Computed values

the gas-phase ligand exchange TiHBr3 + SiH4 → TiH2Br2 + SiH3Br; ωB97M-V//ωB97X-D3(BJ) (remark: not checked against measurements); enthalpy of reaction at 298 K 104.4 kJ/mol; reaction Gibbs energy ΔrG at 100 °C and 1 bar 95.2 kJ/mol; reaction Gibbs energy ΔrG at 200 °C and 1 bar 92.1 kJ/mol; reaction Gibbs energy ΔrG at 300 °C and 1 bar 88.8 kJ/mol; reaction Gibbs energy ΔrG at 400 °C and 1 bar 85.3 kJ/mol
gas-phase formation of Ti(NH2)3Cl and HCl from Ti(NH2)2Cl2 and NH3 by protonolysis; CCSD(T)//ωB97X-D3(BJ) (remark: the same calculation in ωB97M-V missed its lab check on transition metals' reaction enthalpies); enthalpy of reaction at 298 K 76.2 kJ/mol
ligand redistribution Sn(CH3)Cl3(g) + Al(CH3)3(g) → Sn(CH3)2Cl2(g) + Al(CH3)2Cl(g); PBE0-D3(BJ)//ωB97X-D3(BJ) (remark: not checked against measurements); enthalpy of reaction at 298 K -82.6 kJ/mol
gas-phase protolysis Cu(iPr-amd) + HN(CH3)2 → Cu(N(CH3)2) + HiPr-amd, HiPr-amd: N,N'-diisopropylacetamidine, iPr-amd: N,N'-diisopropylacetamidinate; r²SCAN-D4//ωB97X-D3(BJ) (remark: the same calculation in ωB97M-V missed its lab check on transition metals' reaction enthalpies); enthalpy of reaction at 298 K 68.4 kJ/mol
gas-phase formation of In(NH2)3 and HCl from In(NH2)2Cl and NH3 by protonolysis; PW6B95-D3(BJ)//ωB97X-D3(BJ); enthalpy of reaction at 298 K 116.6 kJ/mol
the gas-phase ligand exchange IrH3F3 + BH3 → IrH4F2 + BH2F; ωB97M-V//ωB97X-D3(BJ) (remark: not checked against measurements; a species has a lower, rearranged form; strong spin-orbit coupling is left out; a species is a high-lying quartet, not what would really form); enthalpy of reaction at 298 K -163.2 kJ/mol; reaction Gibbs energy ΔrG at 100 °C and 1 bar -171.4 kJ/mol; reaction Gibbs energy ΔrG at 200 °C and 1 bar -173.4 kJ/mol; reaction Gibbs energy ΔrG at 300 °C and 1 bar -175.5 kJ/mol; reaction Gibbs energy ΔrG at 400 °C and 1 bar -177.5 kJ/mol
formation of GeH3 and OH from GeH4 and a free O atom via gas-phase abstraction; r²SCAN-D4//ωB97X-D3(BJ); enthalpy of reaction at 298 K -88.3 kJ/mol
gas-phase formation of SiHCl2SCH3 and HCl from SiHCl3 and CH3SH by protonolysis; ωB97M-V//ωB97X-D3(BJ); enthalpy of reaction at 298 K 29.6 kJ/mol; reaction Gibbs energy ΔrG at 100 °C and 1 bar 35.2 kJ/mol; reaction Gibbs energy ΔrG at 200 °C and 1 bar 37.0 kJ/mol; reaction Gibbs energy ΔrG at 300 °C and 1 bar 38.7 kJ/mol; reaction Gibbs energy ΔrG at 400 °C and 1 bar 40.4 kJ/mol
ligand redistribution HfHCl3(g) + SiH4(g) → HfH2Cl2(g) + SiH3Cl(g); PW6B95-D3(BJ)//ωB97X-D3(BJ) (remark: not checked against measurements); enthalpy of reaction at 298 K 126.2 kJ/mol
ReF6 + SiCl3 → ReF5 + SiCl3F (abstraction, gas phase); PBE0-D3(BJ)//ωB97X-D3(BJ) (remark: the same calculation in ωB97M-V missed its lab check on transition metals' reaction enthalpies; strong spin-orbit coupling is left out); enthalpy of reaction at 298 K -250.4 kJ/mol
protonolysis reaction ScCl3 + CH3C(O)OH → Sc(CH3C(O)O)Cl2 + HCl in the gas phase; ωB97M-V//ωB97X-D3(BJ) (remark: this method missed its lab check on transition metals' reaction enthalpies); enthalpy of reaction at 298 K -70.8 kJ/mol; reaction Gibbs energy ΔrG at 100 °C and 1 bar -60.2 kJ/mol; reaction Gibbs energy ΔrG at 200 °C and 1 bar -57.3 kJ/mol; reaction Gibbs energy ΔrG at 300 °C and 1 bar -54.4 kJ/mol; reaction Gibbs energy ΔrG at 400 °C and 1 bar -51.7 kJ/mol
protonolysis reaction InF3 + CH3CH(CH3)OH → In(CH3CH(CH3)O)F2 + HF in the gas phase; ωB97M-V//ωB97X-D3(BJ); enthalpy of reaction at 298 K 12.1 kJ/mol; reaction Gibbs energy ΔrG at 100 °C and 1 bar 23.5 kJ/mol; reaction Gibbs energy ΔrG at 200 °C and 1 bar 27.3 kJ/mol; reaction Gibbs energy ΔrG at 300 °C and 1 bar 31.1 kJ/mol; reaction Gibbs energy ΔrG at 400 °C and 1 bar 34.9 kJ/mol